{"compound": "LuAu₂GaS₄ (lutetium gold gallium sulfide)", "space_group": "I4̄, No. 82", "method": "HSE", "E_form [eV/atom]": -0.80}
{"compound": "SrCa₃S₄ (strontium calcium sulfide)", "space_group": "P4/mmm, No. 123", "method": "r²SCAN", "E_form [eV/atom]": -2.46}
{"compound": "KNaYScTe₄", "space_group": "P2/m, No. 10", "method": "r2SCAN+D3(BJ)", "E_form [eV/atom]": -1.53}
{"compound": "TlPbFCl₂", "space_group": "P2₁/m, No. 11", "method": "r2SCAN+rVV10", "E_form [eV/atom]": -1.65}
{"compound": "PrCoSi", "space_group": "P4/nmm", "method": "PET-OMat-S (machine-learned potential)", "remark": "doubtful: it relaxed to a cell whose proportions differ from the given one's by over 8%", "E_form [eV/atom]": -0.66}
{"compound": "BaAu2Ge2", "space_group": "I4/mmm", "method": "HSE", "E_form [eV/atom]": -0.49}
{"compound": "Mg3Zn2O5", "space_group": "R-3m", "method": "DFT-LDA", "remark": "doubtful: it includes the strain energy of another functional's geometry", "E_form [eV/atom]": -2.60}
{"compound": "Ge2BiSbTe5", "space_group": "Cm", "method": "PET-OMat-S (machine-learned potential)", "E_form [eV/atom]": -0.10}
{"compound": "Y-La-Ga compound YLa₂Ga₃", "space_group": "P4/mmm, No. 123", "method": "HSE", "E_form [eV/atom]": -0.65}
{"compound": "RbAgTe (rubidium silver telluride)", "space_group": "P6̄m2, No. 187", "method": "r²SCAN", "E_form [eV/atom]": -0.77}
{"compound": "Rb2SiGeH6", "space_group": "Pm", "method": "r2SCAN+SOC", "E_form [eV/atom]": -0.19}
{"compound": "LaAuAl3", "space_group": "I4mm", "method": "PET-OMat-S (machine-learned potential)", "E_form [eV/atom]": -0.67}
{"compound": "ScCdInO₄ (scandium cadmium indium oxide)", "space_group": "R3m, No. 160", "method": "GGA-PBEsol", "E_form [eV/atom]": -2.13}
{"compound": "Hf-Ag-Cu compound Hf₃AgCu₂", "space_group": "P4/mmm, No. 123", "method": "TM", "E_form [eV/atom]": -0.01}
{"compound": "Rb₂Na₂MgZn₃P₄", "space_group": "Fmm2, No. 42", "method": "PET-OMAD-S (machine-learned potential)", "E_form [eV/atom]": -0.44}
{"compound": "Cs₂KAlCl₆ (cesium potassium aluminum chloride)", "space_group": "Fm3̄m, No. 225", "method": "PET-OMat-S (machine-learned potential)", "E_form [eV/atom]": -2.02}
{"compound": "In₄Ga₂P₃As₃", "space_group": "P3m1, No. 156", "method": "PBEsol+D3", "remark": "doubtful: it includes the strain energy of another functional's geometry", "E_form [eV/atom]": -0.23}
{"compound": "V-Cr-W compound VCrW", "space_group": "I4mm, No. 107", "method": "SevenNet-l3i5 (machine-learned potential)", "E_form [eV/atom]": -0.05}
{"compound": "NaCaClBr₂", "space_group": "Cmcm, No. 63", "method": "GGA-PBEsol", "E_form [eV/atom]": -2.05}
{"compound": "MgGa₄As₄Se", "space_group": "R3m, No. 160", "method": "GGA-PBEsol", "E_form [eV/atom]": -0.46}
{"compound": "Ti₃Sn₂S₅Se₅", "space_group": "P3m1, No. 156", "method": "r2SCAN+D3(BJ)", "E_form [eV/atom]": -1.04}
{"compound": "Ba-La compound BaLa", "space_group": "P3̄m1, No. 164", "method": "GGA-PBEsol", "E_form [eV/atom]": 0.12}
{"compound": "HfNbMo3", "space_group": "R3m", "method": "GGA-PBEsol", "E_form [eV/atom]": -0.10}
{"compound": "NaAgAsCl₆", "space_group": "C2, No. 5", "method": "SevenNet-l3i5 (machine-learned potential)", "E_form [eV/atom]": -0.85}
{"compound": "Sc2P", "space_group": "P4/nmm", "method": "optB86b-vdW", "E_form [eV/atom]": -1.11}
{"compound": "W₃VCN", "space_group": "Imm2, No. 44", "method": "r²SCAN", "E_form [eV/atom]": -0.26}
{"compound": "InGa5P5Sb", "space_group": "P3m1", "method": "r2SCAN+SOC", "E_form [eV/atom]": -0.38}
{"compound": "Ti₂Pd₂Zn₂InAl", "space_group": "P4̄m2, No. 115", "method": "BEEF-vdW", "E_form [eV/atom]": -0.39}
{"compound": "CaCd₄Se₄Te", "space_group": "Cm, No. 8", "method": "r²SCAN", "E_form [eV/atom]": -0.92}
{"compound": "Cs₂NaP (cesium sodium phosphide)", "space_group": "P6₃/mmc, No. 194", "method": "AM05", "E_form [eV/atom]": -0.35}
{"compound": "Ca-Mg-Pd-Al compound CaMgPd₂Al₂", "space_group": "P3̄m1, No. 164", "method": "GAM", "remark": "doubtful: it relaxed to a cell whose proportions differ from the given one's by over 8%", "E_form [eV/atom]": -0.34}
{"compound": "TaV₂S₅Se", "space_group": "P3m1, No. 156", "method": "GGA-PBEsol", "remark": "doubtful: it includes the strain energy of another functional's geometry", "E_form [eV/atom]": -1.00}